Computed values

| Crystal | Theory | Remark | top zone-centre optical mode [cm-1] |
|---|---|---|---|
| rock-salt scandium monoselenide | SevenNet-l3i5 (machine-learned potential) | without LO-TO splitting | 228 |